We ran transition-state theory on r²SCAN+rVV10 on the reaction Zn-O + H2O → Zn-OH + H-O of one molecule with one Zn-O bond in ZnSnO$_3$ glass (at one 1.98 Å bond picked for a low product, with the attacked Zn bonded to 5 O, and the leaving O to 2 Zn and 2 Sn at angles of 94°, 102° and 108° to the bond) (remark: not checked against measurements; a learned potential made the glass; other bonds change too; may be several orders of magnitude too high; the search is unsure in glasses with a metal; includes the molecule's move from another atom, where it may react more easily; the attacked bond doesn't fully break; no tunnelling or back reaction) and found that its common logarithm of the rate constant in s⁻¹ at T = 25 °C, given a molecule neighboring the bond is -12.0.
We ran rev-vdW-DF2 on the reaction TaCp2N* → TaCpN* + (Cp)* on N-terminated ε-TaN(10-11) (remark: this method missed its lab check; an adsorbate's ring lies on the surface, and has nearly left its metal) and found that its activation energy from the adsorbed reactant is 0.26 eV.
When a Ge dangling bond (backed by two Ge and one O) with added O near the interface of GeO2 on Ge(001) (distance from interface 1 into the Ge: 0.8 Å) is calculated with hybrid DFT (HSE06) (remark: one site in one model; one charge is only metastable; a lower structure may be missing; the passivant also bonds to other atoms; includes a wider rearrangement of the stack; its depth differs with its charge; this method missed its lab check), the Fermi energy relative to the Ge VBM at which charge states 0 and -1 are equally stable is -0.03 eV.
We ran r²SCAN+rVV10 on the reaction F* + SiMe3* → SiMe3F (ligand's removal by a reducing agent's fragment; following SiMe3F → SiMe3* + F*; the grafted Si is bonded to three W of the surface) on clean W(110) (lateral cell area of 1.13 nm²) (remark: not checked against measurements; a higher saddle may lie on the way; other bonds change too) and found that its overall energy barrier including desorption (largest rise from any state to a later one) is 1.40 eV.
When an O atom (bonded to 2 Ga and 2 Zn; 3.70 Å from the defect) at an O vacancy holding one H (charge -1; as H on metal; the missing O was bonded to 2 Ga and 1 Zn; nearest metals Ga at 1.6 Å, Zn at 1.8 Å, Ga at 3.1 Å, Zn at 3.4 Å and Ga at 3.5 Å) in gallium zinc oxide (amorphous, 2 Ga per 1 Zn) is calculated with DFT (r2SCAN) (remark: such values missed their lab check; a learned potential made the glass; metals trap two of the electrons), the oxygen-17 quadrupolar coupling C_Q is -2.53 MHz and the EFG asymmetry parameter η is 0.82.
When Mg incorporated on the Zr sublattice complexed with Ta incorporated on the Zr sublattice in monoclinic O$_2$Zr (charge 0, spin 1/2, about C1 symmetry, nucleus: Ta with 7 O at 1.87 to 2.29 Å, part of the defect, 4.26 Å from the atom with the most spin) is calculated with DD-PBE0 on HSE06 geometries (remark: transition-metal guests' couplings missed their lab check; this charge is never the stable one; the isotropic part lacks core polarization), the ¹⁸¹Ta anisotropic hyperfine parameter b (A∥ = a + 2b) is -0.11 MHz.
When the gas-phase dissociative ionization e⁻ + BMe2Ph → BMe2 + Ph⁺ + 2 e⁻ is calculated with CCSD(T)//ωB97X-D3(BJ) (remark: not checked against measurements), the thermodynamic energy threshold E$_{thr}$ at 0 K is 13.24 eV.
When wurtzite AlN with 8.33% Zn and 8.33% Hf on the cation sublattice ((0001) film, 0% biaxial strain, Al$_{40}$Zn$_4$Hf$_4$N$_{48}$ SQS cell, homogeneous polarization switching via the h-BN-like structure) is calculated with HSE06 on r²SCAN+rVV10 geometries, the calculated energy gap (at the transition state) is 3.3 eV.
We ran ωB97X-D3(BJ) on the gas-phase ligand exchange ScCp2Cl + GeH4 → ScHCp2 + GeH3Cl and found that its ΔS of reaction at 1 bar and 298 K is 12.3 J/(mol K) and its ΔZPE of reaction is -3.6 kJ/mol.
When an O vacancy with added 2 F near the interface of amorphous SiO2 on amorphous InGaZnO4 (6.3 Å into the amorphous InGaZnO4 from interface 2) is calculated with DFT (r2SCAN) (remark: one site in one model; shallow levels aren't counted; its depth differs with its charge), the equilibrium charge state over the entire bandgap of amorphous InGaZnO$_4$ is 0.00 e.
We ran G0W0@ωB97X-D3(BJ)//ωB97X-D3(BJ) on gaseous CoCp(CNMe) (name: (cyclopentadienyl)(methyl isocyanide)cobalt) (remark: not checked against measurements) and found that its BE of occupied level 25 (levels counted from the highest, degeneracies grouped) is 29.9 eV.
When the reaction Rh(C2H4)2(acac)* + O* → Rh(C2H4)2* + CH3C(O)2CHC(CH3)O* on Rh(211) precovered with 7.9 O per nm² (1.78 nm² cell, acac: acetylacetonate) is calculated with harmonic transition-state theory on optB88-vdW//rev-vdW-DF2 (remark: the same calculation in rev-vdW-DF2 missed its lab check on clean surfaces' barriers; the surface itself rearranges; the layer rearranges into a higher form than its reference, and a lower one may exist; the barrier may be too high, as the path starts above the reactants' lowest state; only an estimate, as no saddle converged; may be too fast, as any rise to the separated fragments isn't counted), the log10 of the site-normalized forward rate constant in s⁻¹ at unit coverages, 200 °C is -19.1, the log10 of the site-normalized forward rate constant in s⁻¹ at unit coverages, 300 °C is -13.5 and the log10 of the site-normalized forward rate constant in s⁻¹ at unit coverages, 400 °C is -9.6.
We ran rev-vdW-DF2 on the band of the antisymmetric C-H stretch of CH3 bonded to Si (6 modes per cell) at the reacting site after the step O-H* + SiMe3(NMe2) → O-SiMe3* + HNMe2 on amorphous InGaZnO$_4$ slab bearing 6.9 OH per square nanometer of surface (A$_{cell}$ = 1.2 nm²) (remark: not checked against measurements; one small patch, and a learned potential made the glass; the product may have lower forms) and found that its infrared band strength per cell for out-of-plane polarisation is 13 km/mol.
When GaN(0001), with OH on three in four of the top Ga atoms and H2O on the rest, after adsorbing 5.7 HCl per nm² (1.05 nm² cell) is calculated with r²SCAN+rVV10 (remark: a rebuilt layer, which a real surface needn't reach; the polar slab has an unscreened field; the starting surface has a lower form), the E$_{LUMO}$ − E$_{vac}$ for the upper half of the slab is -4.36 eV.
We ran LAK on r²SCAN geometries on an O atom (bonded to 2 In and 2 Zn at 1.98 to 2.27 Å) in amorphous indium gallium zinc oxide with an atomic ratio of In:Ga:Zn = 2:1:2 (defect-free, melt-quenched sample 5) (remark: such values missed their lab check; a learned potential made the glass) and found that its oxygen-17 quadrupolar coupling C_Q is 5.71 MHz.
We ran RPBE on r²SCAN+rVV10 geometries on an MFM capacitor at V = 0 (film: Pca21 Hf$_{0.5}$Zr$_{0.5}$O$_2$ (001), both electrodes: TaN (111) with Ta termination) (8 cation planes thick, ordered alloy, rock-salt TaN strained to fit the film, abrupt single-domain model, polarization counted from cubic fluorite, with 1/2 O removed and 1/2 N added for each outermost cation at its top interface, polarized away from the top interface) (remark: not checked against measurements; an electrode reconstructed; an electrode reconstructed in the reference capacitor; includes any change in the interface's reconstruction) and found that its energy change from the stoichiometric interface (relative to O2 and N2 at 0 K, uncorrected) is 1.08 eV per O replaced.